Computed values

Q: What does DFT-PBEsol give for CaZrB4 (space group P6/mmm)?
A: The elastic constant C33 is 341.7 GPa, the elastic constant C44 is 140.7 GPa, the Drude plasma energy (mean over directions) is 4.340 eV, the Drude plasma energy (in the basal plane) is 4.602 eV, the Drude plasma energy (along c) is 3.764 eV and the resistivity times mean free path, ρλ (mean over directions) is 14.35 10⁻¹⁶ Ω m².

Q: What does DFT-PBEsol give for BaPb2V6O18 (space group C2)?
A: The computed band gap is 2.48 eV.

Q: What does DFT (LDA) give for Pt2Si (space group Fm-3m)?
A: The density of states within about 0.2 eV of the Fermi level is 0.561 states/eV per atom and the mean Fermi velocity is 5.062 10⁵ m/s.

Task: estimate the DFT-r2SCAN result for SnHg3Se2Te2 (space group Fmm2) (on the lattice of SnPb3Se2Te2) (remark: without LO-TO splitting).
Answer: highest zone-center phonon 173 cm⁻¹

Q: What does DFT-HSE06 give for PdInBi (space group P63mc)?
A: The elastic constant C33 is 92.54 GPa, the elastic constant C44 is 15.07 GPa, the Poisson's ratio (Hill average) is 0.398, the longitudinal speed of sound in a polycrystal is 2.961 km/s, the transverse speed of sound in a polycrystal is 1.219 km/s and the elastic Debye temperature is 141.9 K.

Q: What does DFT-HSE06 give for cubic InOSr3 (space group Pm-3m) ((001) biaxial strain, ε = +1%)?
A: The computed band gap is 0.00 eV.

Q: What does DFT (LDA) give for PdNi2Sn4 (space group R-3m) (remark: doubtful: it includes the strain energy of another functional's geometry)?
A: The formation energy is -0.35 eV per atom.

Q: What does DFT-PBEsol give for Al4RhNi (space group I422)?
A: The density of states within about 0.2 eV of the Fermi level is 0.425 states/eV per atom, the shear modulus (Hill average) is 41.48 GPa, the Young's modulus (Hill average) is 110.6 GPa, the elastic constant C11 is 158.9 GPa, the elastic constant C12 is 137.5 GPa and the elastic constant C13 is 52.47 GPa.

Task: estimate the DFT (LDA) result for tetragonal Pb4S5Zn (space group I4) (remark: doubtful).
Answer: electron effective mass 0.23 electron masses

Task: estimate the DFT-r2SCAN result for tetragonal Cu2GaInS4 (space group I-4) (shear strain of +3.6% between the [001] and [110] directions).
Answer: lowest optical phonon at the zone centre (negative if imaginary) 75.80 cm⁻¹

Task: estimate the GAM result for orthorhombic GaHfTi2 (space group Pmmm).
Answer: volume 17.8 Å³ per atom

Q: What does DFT-r2SCAN give for orthorhombic Cd3Se2Te2Zn (space group Cmm2) (remark: without LO-TO splitting)?
A: The highest zone-center phonon is 180 cm⁻¹.

Q: What does DFT-PBEsol give for orthorhombic Ru2TaW3 (space group Cmmm) (remark: without LO-TO splitting)?
A: The highest zone-center phonon is 225 cm⁻¹.

Q: What does DFT-PBEsol give for Ti6CuRu2Zn3 (space group Cmmm)?
A: The longitudinal speed of sound in a polycrystal is 5.670 km/s, the transverse speed of sound in a polycrystal is 2.788 km/s and the elastic Debye temperature is 382.0 K.

Q: What does HISS give for cubic AlNiP (space group F-43m) (remark: without LO-TO splitting)?
A: The highest zone-center phonon is 320 cm⁻¹.

Task: estimate the PET-OMat-S (machine-learned potential) result for orthorhombic ordered Ga0.8Al0.2Sb (space group Imm2).
Answer: volume 30.1 Å³ per atom